With transition-state theory with Eckart tunneling on ωB97M-V//ωB97X-D3(BJ), we obtain for the gas-phase abstraction reaction of SiH3N(CH3)2 with CH3 to give SiH2N(CH3)2 and CH4 a log10(k∞/k_coll) at 100 °C of -7.6, a log10(k∞/k_coll) at 200 °C of -6.7, a log10(k∞/k_coll) at 300 °C of -6.1 and a log10(k∞/k_coll) at 400 °C of -5.7.
Calculations on the aqueous-phase conversion of [Ge(OH)6]²⁻ to [Ge(C6H4O2)(OH)4]²⁻ with uptake of one C6H6O2 and release of 2 H2O (ligand, in any protonation state: catecholate) with PBE0-D3(BJ)/SMD//B3LYP-D4 with no outer waters (remark: not checked against measurements, and ωB97M-V/SMD's mean absolute error on binding constants is 8.1 log units) yield a log K at 25 °C of 13.7.
Calculations on a pseudomorphic Pd film on W(100) with GGA-PBEsol (remark: the same calculation in r2SCAN+rVV10 missed its lab check on wetting) yield a formation energy per atom of monolayer 1 relative to the unstrained bulk metal (negative = wetting) of -1.15 eV, an energy cost per atom of growing monolayer 2 from strain-free bulk metal of -0.29 eV, an energy cost per atom of growing monolayer 3 from strain-free bulk metal of 0.26 eV, a change in surface free energy from the first ML at 0 K, with the metal chemical potential set to the bulk metal of -1.85 J/m2, a −E_ads per atom for the first monolayer, relative to free atoms (positive = bound) of 5.59 eV and an energy per film atom to move the first monolayer from on top of the substrate to just below its top layer of 2.36 eV.
Calculations on the reaction Mo(NtBu)2(NMe2)2 → Mo(NtBu)2(NMe2)* + NMe2* (Mo(NtBu)2(NMe2)2 = bis(tert-butylimido)bis(dimethylamido)molybdenum) at a full inhibitor layer of 3-hexyne (bound by hexyne → C6H9* + ½ H2; 2.8 per nm²), less one molecule per cell, on bare TiN(100) (1.78 nm² cell, gas at 10 Pa) with transition-state theory on r2SCAN+rVV10 (remark: not checked against measurements; a product has no bond to the surface, and might desorb; from a constrained structure, not a true saddle; with estimated vibrations) yield a lg(k_rev/s⁻¹), T = 250 °C of 4.0.
With r2SCAN with semicore states, we obtain for an O atom (bonded to 2 In and 2 Zn at 1.95 to 2.27 Å) in amorphous mixed oxide of indium, gallium and zinc in the atomic proportions 1:1:2 (defect-free, quenched sample 4) (remark: such values missed their lab check; a learned potential made the glass) a ¹⁷O C_Q of 2.53 MHz.
Calculations on an O atom (bonded to 4 Zn at 1.94 to 2.03 Å) in amorphous Ga-Zn oxide (Ga:Zn = 1:2) (defect-free, quenched sample 2) with r2SCAN with semicore states (remark: such values missed their lab check; a learned potential made the glass) yield a ¹⁷O C_Q of -1.96 MHz.
With PBE0-D3(BJ)//ωB97X-D3(BJ), we obtain for the exchange reaction Rh(CH2CHCH2)3(g) + AlH(CH3)2(g) → RhH(CH2CHCH2)2(g) + Al(CH2CHCH2)(CH3)2(g) (remark: not checked against measurements) a 298 K reaction enthalpy of 1.6 kJ mol⁻¹.
With HSE06 ΔSCF on r2SCAN geometries, we obtain for F replacing O complexed with F replacing O in alpha-quartz silica [P3221] (charge 0, atom: F with 1 Si at 1.60 Å, part of the defect) (remark: such values missed their lab check, which had only other elements) a F 1s core-level binding energy shift relative to substitutional F on the O site in charge state +1 of -4.53 eV.
Calculations on an ordered monolayer of the thiol C11H24S (R-SH → RS* + ½ H2, R = undecyl) on (111) face of bare gold (3.92 molecules per nm², 2 per cell) with rev-vdW-DF2 (remark: not checked against measurements; without the herringbone reconstruction) yield a φ (uncoated substrate) of 5.49 eV.
Calculations on an O atom (bonded to 2 Ga and 2 Zn; 3.79 Å from the defect) at an O vacancy holding one H (charge -1; as H on metal; the missing O was bonded to 2 In, 1 Ga and 1 Zn; nearest metals In at 2.0 Å, In at 2.2 Å, Ga at 2.2 Å, Zn at 2.3 Å and Ga at 3.5 Å) in amorphous mixed oxide of indium, gallium and zinc in the atomic proportions 1:3:2 with r²SCAN (remark: not checked against measurements; a learned potential made the glass; metals trap two of the electrons, and in HSE06 such forms are almost never as stable as charge +1; without the cell's charged background, about 0.2 eV higher per unit of positive charge; with the core hole its sign may differ) yield an initial-state O 1s core-level binding energy shift relative to the O average in the defect-free film of 0.35 eV and an O 1s binding energy shift in the initial-state approximation, relative to the same atom without the defect of 0.07 eV.
With r2SCAN+rVV10, we obtain for an unsupported 6-cation-layer Hf0.5Zr0.5O2 (010) slab cleaved from the monoclinic P21/c phase (Hf and Zr in alternate planes, with 4 H2O taken up on each face per 27 Å² cell) (remark: not checked against measurements; some molecules are loosely bound and turn easily; sensitive to the arrangement of H) a cation layer 1–2 spacing change vs. bulk (layer 1 on the higher-E_vac side) of 0.3 %, a cation layer 2–3 spacing change vs. bulk (layer 1 on the higher-E_vac side) of 0.1 %, a cation layer 3–4 spacing change vs. bulk (layer 1 on the higher-E_vac side) of 0.0 %, a cation layer 4–5 spacing change vs. bulk (layer 1 on the higher-E_vac side) of 0.1 % and a cation layer 5–6 spacing change vs. bulk (layer 1 on the higher-E_vac side) of 0.3 %.
With TASK, we obtain for C15 Cr2Ti (remark: not checked against measurements) a ρ₀λ figure of merit in the constant-mean-free-path approximation of 13.7 ×10⁻¹⁶ Ω m².
With HSE, we obtain for V_O near the Al2O3/Si(001) interface (6.7 Å into the amorphous Al2O3 from interface 1, the upper (001) face of Si against Al2O3, at a site bonded to 3 Al) (remark: one site in one model; includes a wider rearrangement of the stack; not converged with the cell's size; a lower structure may be missing; this method missed its lab check; includes rebonding) a configuration-coordinate difference ΔQ between the +2 and 0 charge states of 12.9 amu^½ Å.
With r2SCAN on r2SCAN+rVV10 geometries, we obtain for the reaction Si-O + H2S → Si-SH + H-O of one molecule with one Si-O bond in OSG network (SiCOH) of composition Si27C18O45H54 with 1.5 silicon atoms per CH3 group (at one 1.63 Å bond picked as typical, with the attacked Si bonded to 3 O and 1 C, and the leaving O to 2 Si at an angle of 148° to the bond) (remark: not checked against measurements; the glass is a bond-switching model) an insertion energy of the intact molecule from the gas phase to a site beside the bond in the empty glass of 0.27 eV.
With HSE, we obtain for C in an interstitial position in rock-salt magnesium oxide (neutral, 2 unpaired electrons) a dNN(C–O) of 1.28 Å, a bond-stretching force constant k between C and its nearest O neighbor of 58.0 eV/Å², a nearest-neighbor C–Mg distance (3 Mg atoms) of 2.04 Å and a C–Mg bond-stretching force constant (3 nearest Mg neighbours) of 8.7 eV/Å².
With HISS, we obtain for interstitial H near the interface of nitrided SiO2 on 4H-SiC(11-20) (3.8 Å into the amorphous SiO2 from interface 2, bonded to 1 N at charge +1, bonded to 1 Si at charge -1) (remark: one site in one model; a metastable level in HSE06; the same calculation in HSE06 missed its lab check) a Fermi level above the 4H-SiC VBM at which charge states 0 and -1 have equal formation energy of 1.58 eV.